First-principles data

r2SCAN on HSE06 geometries gives a complex of Al-site Ge and Al-site Zn in wurtzite aluminum nitride (space group P6_3mc, No. 186) (charge -1, spin 1/2, about C1 symmetry, nucleus: N with 3 Al at 1.86 to 1.88 Å and 1 Ge at 1.99 Å, 1.99 Å from the atom with the most spin) (remark: this charge is never the stable one) a quadrupolar coupling constant CQ for nitrogen-14 of 1.31 MHz and a local spin population from Voronoi analysis of 0.146 electrons.
r2SCAN on HSE06 geometries predicts that Ir on Ga's site in wurtzite GaN (space group P63mc) (charge 0, spin 1, about Cs symmetry, nucleus: N with 3 Ga at 1.92 to 1.93 Å and 1 Ir at 2.13 Å, 2.13 Å from the atom with the most spin) has a quadrupolar coupling constant CQ for nitrogen-14 of 0.30 MHz and a local spin population from Voronoi analysis of 0.204 electrons.
r2SCAN on HSE06 geometries predicts that Si-site Hg in beta-silicon nitride (charge +1, spin 3/2, about C1 symmetry, nucleus: N with 2 Si at 1.74 Å and 1 Hg at 2.13 Å, with the most spin) (remark: the ground state is unsure) has a quadrupolar coupling constant CQ for nitrogen-14 of 3.23 MHz and a local spin population from Voronoi analysis of 0.758 electrons.
r2SCAN on HSE06 geometries gives a complex of N-site C and N-site O in c-boron nitride (charge +1, spin 1/2, about C1 symmetry, nucleus: N with 4 B at 1.56 to 1.59 Å, 2.5 Å from the atom with the most spin) a quadrupolar coupling constant CQ for nitrogen-14 of 0.43 MHz and a local spin population from Voronoi analysis of 0.063 electrons.